Simulation summary

At the transition-state theory on RPBE//r2SCAN+rVV10 level, the etch step (*Si)3CH + H2O(g) → (*Si)3C(OH) + H2(g) (H2O replacing H) on hydrogen-terminated 4H-SiC(0001̄) with one C-H bond per top-layer C atom (0.98 nm² slab model) (remark: r2SCAN+rVV10 missed its lab check on barriers; a lower path may exist; on the hexagonally stacked one of this polytype's two terraces) shows a log10 of the rate of crossing the barrier in s⁻¹ (from the gas at 1 Torr, per free site, 25 °C) of -72.1, a log10 of the rate of crossing the barrier in s⁻¹ (from the gas at 1 Torr, per free site, 250 °C) of -39.9 and a log10 of the rate of crossing the barrier in s⁻¹ (from the gas at 1 Torr, per free site, 600 °C) of -22.6. According to transition-state theory on RPBE//r2SCAN+rVV10, the etch step (*O)Si(OH)3 + H2O(g) → *OH + Si(OH)4(g) (H2O breaking the last Si-O back bond; once the site has reacted with 1 H2O) on α-quartz SiO₂(0001) surface with 9.7 geminal OH groups per nm² (1.44 nm² slab model) (remark: r2SCAN+rVV10 missed its lab check on barriers; a higher saddle may lie on the way; the products lie above the transition state) has a log10 of the rate of crossing the barrier in s⁻¹ (from the gas at 1 Torr, per free site, 25 °C) of -20.5, a log10 of the rate of crossing the barrier in s⁻¹ (from the gas at 1 Torr, per free site, 250 °C) of -11.2, a log10 of the rate of crossing the barrier in s⁻¹ (from the gas at 1 Torr, per free site, 600 °C) of -6.1, a log10 of the rate constant of crossing the barrier in s⁻¹ (from the adsorbed state, 25 °C) of -13.3 and a log10 of the rate constant of crossing the barrier in s⁻¹ (from the adsorbed state, 250 °C) of -2.4. According to transition-state theory on rev-vdW-DF2//r2SCAN+rVV10, the reaction O-AlCl2* + H2O → O-AlCl(OH)* + HCl (co-reactant's ligand exchange; following O-H* + AlCl3 → O-AlCl2* + HCl; the grafted Al is bonded to one O and one OH of the surface) on a-InGaZnO₄ with 6.9 OH/nm² (lateral cell area of 1.16 nm²) (remark: r2SCAN+rVV10 missed its lab check on barriers; a higher saddle may lie on the way; one patch of a glass that a learned potential made; the barrier may be largely the molecule's release from another site; the products lie above the transition state) has a log10 of the rate of crossing the barrier in s⁻¹ (from the gas at 1 Torr, per free site, 100 °C) of 1.0, a log10 of the rate of crossing the barrier in s⁻¹ (from the gas at 1 Torr, per free site, 200 °C) of 1.1, a log10 of the rate of crossing the barrier in s⁻¹ (from the gas at 1 Torr, per free site, 300 °C) of 1.2, a log10 of the rate of crossing the barrier in s⁻¹ (from the gas at 1 Torr, per free site, 400 °C) of 1.3, a log10 of the rate constant of crossing the barrier in s⁻¹ (from the adsorbed state, 100 °C) of 1.9 and a log10 of the rate constant of crossing the barrier in s⁻¹ (from the adsorbed state, 200 °C) of 4.1. According to transition-state theory on HSE06-D3(BJ)//r2SCAN+rVV10, the etch step (*Si)2(*SiH)SiF + HF(g) → (*Si)2SiF2 + *SiH2 (HF breaking the Si-Si dimer bond; biaxially strained by -2%) on Si(100)-(2×1), with one H on each dimer atom (1.14 nm² cell) (remark: r2SCAN+rVV10 missed its lab check on barriers) has a log10 of the rate of crossing the barrier in s⁻¹ (from the gas at 1 Torr, per free site, 25 °C) of -17.2, a log10 of the rate of crossing the barrier in s⁻¹ (from the gas at 1 Torr, per free site, 250 °C) of -8.5, a log10 of the rate of crossing the barrier in s⁻¹ (from the gas at 1 Torr, per free site, 600 °C) of -3.7, a log10 of the rate constant of crossing the barrier in s⁻¹ (from the adsorbed state, 25 °C) of -12.4, a log10 of the rate constant of crossing the barrier in s⁻¹ (from the adsorbed state, 250 °C) of -1.7 and a log10 of the rate constant of crossing the barrier in s⁻¹ (from the adsorbed state, 600 °C) of 4.0. At the transition-state theory on r2SCAN+rVV10 level, the ligand transfer F* + HCl → Cl* + HF, which hands Cl to a top Si atom (originally bonded to 3 N and 1 F) on β-Si₃N₄(0001) facet functionalized with F at 6.0/nm² and NH at 6.0/nm² (A = 1.50 nm² per surface cell) (remark: this method missed its lab check on barriers) shows a log10 of the rate of crossing the barrier in s⁻¹ (from the gas at 1 Torr, per free site, 150 °C) of -20.2, a log10 of the rate of crossing the barrier in s⁻¹ (from the gas at 1 Torr, per free site, 250 °C) of -15.9, a log10 of the rate of crossing the barrier in s⁻¹ (from the gas at 1 Torr, per free site, 350 °C) of -12.9, a log10 of the rate constant of crossing the barrier in s⁻¹ (from the adsorbed state, 150 °C) of -13.6, a log10 of the rate constant of crossing the barrier in s⁻¹ (from the adsorbed state, 250 °C) of -8.9 and a log10 of the rate constant of crossing the barrier in s⁻¹ (from the adsorbed state, 350 °C) of -5.6. At the transition-state theory on HSE06-D3(BJ)//r2SCAN+rVV10 level, the reaction H2(g) + Cl* → H* + HCl(g) (exchange with a surface group; the molecule's H atom bonds to the surface group's Cl atom, and the rest of the molecule stays on the surface) at a surface Ga atom at the trench's edge on otherwise clean (001) surface of GaAs in the β2(2×4) structure (H* on an As next to the site, 2.55 nm² cell) (remark: not checked against measurements) shows a log10 of the rate of crossing the barrier in s⁻¹ (from the gas at 1 Torr, per free site, 400 °C) of -6.9, a log10 of the rate of crossing the barrier in s⁻¹ (from the gas at 1 Torr, per free site, 550 °C) of -4.9 and a log10 of the rate of crossing the barrier in s⁻¹ (from the gas at 1 Torr, per free site, 700 °C) of -3.6. At the transition-state theory on HSE06-D3(BJ)//r2SCAN+rVV10 level, the reaction AsH3(g) → AsH2* + H* (dissociative adsorption) at the two atoms of one dimer (bare Ge and bare Ge) on adsorbate-free Ge-terminated Si(001) surface with 2×1 periodicity (lateral cell area of 2.36 nm²) (remark: r2SCAN+rVV10 missed its lab check on barriers) shows a log10 of the rate of crossing the barrier in s⁻¹ (from the gas at 1 Torr, per free site, 400 °C) of 3.5, a log10 of the rate of crossing the barrier in s⁻¹ (from the gas at 1 Torr, per free site, 600 °C) of 3.3, a log10 of the rate of crossing the barrier in s⁻¹ (from the gas at 1 Torr, per free site, 800 °C) of 3.2, a log10 of the rate of crossing the barrier in s⁻¹ (from the gas at 1 Torr, per free site, 1000 °C) of 3.2, a log10 of the rate constant of crossing the barrier in s⁻¹ (from the adsorbed state, 400 °C) of 6.6 and a log10 of the rate constant of crossing the barrier in s⁻¹ (from the adsorbed state, 600 °C) of 8.0. At the transition-state theory on HSE06-D3(BJ)//r2SCAN+rVV10 level, the reaction H2O(g) → OH* + H* (dissociative adsorption) at two bonded surface atoms (bare Ge and bare Ge) on hydrogen-passivated germanium (110) surface outside the reaction site (lateral cell area of 1.36 nm²) (remark: r2SCAN+rVV10 missed its lab check on barriers) shows a log10 of the rate of crossing the barrier in s⁻¹ (from the gas at 1 Torr, per free site, 300 °C) of -2.3, a log10 of the rate of crossing the barrier in s⁻¹ (from the gas at 1 Torr, per free site, 400 °C) of -1.6, a log10 of the rate of crossing the barrier in s⁻¹ (from the gas at 1 Torr, per free site, 500 °C) of -1.1, a log10 of the rate constant of crossing the barrier in s⁻¹ (from the adsorbed state, 300 °C) of 3.1, a log10 of the rate constant of crossing the barrier in s⁻¹ (from the adsorbed state, 400 °C) of 4.5 and a log10 of the rate constant of crossing the barrier in s⁻¹ (from the adsorbed state, 500 °C) of 5.5. At the transition-state theory on RPBE//r2SCAN+rVV10 level, the reaction Zn(CH3)2(g) → ZnCH3* + CH3* (dissociative adsorption; ZnCH3 goes to the P atom and CH3 to the In atom) at two top atoms that surface each other across a trough (bare In and bare P) on clean InP(110) (1.47 nm² cell) (remark: r2SCAN+rVV10 missed its lab check on barriers) shows a log10 of the rate of crossing the barrier in s⁻¹ (from the gas at 1 Torr, per free site, 550 °C) of 0.5 and a log10 of the rate of crossing the barrier in s⁻¹ (from the gas at 1 Torr, per free site, 700 °C) of 0.8. According to transition-state theory on HSE06-D3(BJ)//r2SCAN+rVV10, the ligand transfer F* + BBr3 → Br* + BFBr2, which hands Br to a top Hf atom (originally bonded to 5 F and 3 O) on fluorinated m-HfO₂(1̄11) with 18.3 F/nm² (A = 1.31 nm² per surface cell) (remark: r2SCAN+rVV10 missed its lab check on barriers; a lower path may exist; a surface atom is also pulled from its site; the starting site has a lower form; the surface is metastable, as it has a lower form) has a log10 of the rate of crossing the barrier in s⁻¹ (from the gas at 1 Torr, per free site, 150 °C) of -2.1, a log10 of the rate of crossing the barrier in s⁻¹ (from the gas at 1 Torr, per free site, 250 °C) of -1.5, a log10 of the rate of crossing the barrier in s⁻¹ (from the gas at 1 Torr, per free site, 350 °C) of -1.1, a log10 of the rate constant of crossing the barrier in s⁻¹ (from the adsorbed state, 150 °C) of 3.2, a log10 of the rate constant of crossing the barrier in s⁻¹ (from the adsorbed state, 250 °C) of 4.9 and a log10 of the rate constant of crossing the barrier in s⁻¹ (from the adsorbed state, 350 °C) of 6.1. According to transition-state theory on rev-vdW-DF2//r2SCAN+rVV10, the reaction NH3(g) + CH3* → NH2* + CH4(g) (exchange with a surface group; the molecule's H atom bonds to the surface group's C atom, and the rest of the molecule stays on the surface) at a surface Ga atom on otherwise H-covered GaN(0001), with one Si atom in the nearest like top site that isn't bonded to the site (H on three top atoms in four, a neighbouring Ga bears H, 1.05 nm² cell) (remark: not checked against measurements) has a log10 of the rate of crossing the barrier in s⁻¹ (from the gas at 1 Torr, per free site, 700 °C) of 3.5, a log10 of the rate of crossing the barrier in s⁻¹ (from the gas at 1 Torr, per free site, 900 °C) of 3.3, a log10 of the rate of crossing the barrier in s⁻¹ (from the gas at 1 Torr, per free site, 1100 °C) of 3.1, a log10 of the rate constant of crossing the barrier in s⁻¹ (from the adsorbed state, 700 °C) of 6.0, a log10 of the rate constant of crossing the barrier in s⁻¹ (from the adsorbed state, 900 °C) of 7.2 and a log10 of the rate constant of crossing the barrier in s⁻¹ (from the adsorbed state, 1100 °C) of 8.0. According to transition-state theory on HSE06-D3(BJ)//r2SCAN+rVV10, the ligand transfer F* + TiCl4 → Cl* + TiFCl3, which hands Cl to the added Al atom (originally bonded to 5 F) on AlF₃/α-AlF₃(011̄2) with one AlF₃ unit added (A = 1.92 nm² per surface cell) (remark: r2SCAN+rVV10 missed its lab check on barriers; a higher saddle may lie on the way; a lower path may exist; the barrier may be largely the molecule's release from another site) has a log10 of the rate of crossing the barrier in s⁻¹ (from the gas at 1 Torr, per free site, 350 °C) of -0.8, a log10 of the rate constant of crossing the barrier in s⁻¹ (from the adsorbed state, 150 °C) of -6.6, a log10 of the rate constant of crossing the barrier in s⁻¹ (from the adsorbed state, 250 °C) of -2.7 and a log10 of the rate constant of crossing the barrier in s⁻¹ (from the adsorbed state, 350 °C) of -0.1.